Calculated properties

GGA-PBEsol run on ScMoO4F in C2/m (remark: doubtful) finished: electron effective mass m* = 1.68 mₑ
r2SCAN+rVV10 run on Sn₂InSbTe₅ in Cmc2₁ finished: electron effective mass m* = 0.26 mₑ
PBEsol+D3(BJ) run on Cd₃Zn₂Se₂Te₃ in Imm2 finished: electron effective mass m* = 0.05 mₑ
GLLB-SC run on Sr4As2ClBr in P2/m (remark: doubtful) finished: electron effective mass m* = 0.49 mₑ
r²SCAN run on B₄PAs₂Sb in Cm (remark: doubtful) finished: electron effective mass m* = 0.29 mₑ
LDA run on PbB₂O₃F₂ in P31m finished: electron effective mass m* = 0.97 mₑ
GGA-PBEsol run on MgGa₂Se₂Te₂ in P1 finished: electron effective mass m* = 0.16 mₑ
r²SCAN run on In₂AlGa₅Sb₂As₆ in Fmm2 finished: electron effective mass m* = 0.03 mₑ
HSE run on RbLiH₂Cl₄ in I222 finished: electron effective mass m* = 0.49 mₑ
optB88-vdW run on Hg₂ZnS₃ in Cmc2₁ (remark: doubtful: the gap is so narrow that the bands may be inverted) finished: electron effective mass m* = 0.03 mₑ
AM05 run on Na₂CdSiSe₃S in Cm finished: electron effective mass m* = 0.21 mₑ
HSEsol run on Mg3HfTi2N6 in C2/m (remark: doubtful) finished: electron effective mass m* = 0.41 mₑ